When a neutral Ir-on-Zn antisite defect (Ir_Zn) in intermetallic Ir7Zn (Fm-3m) (Ir-rich limit, 32-atom supercell) is calculated with DFT-r2SCAN (remark: doubtful), the formation energy is 0.22 eV.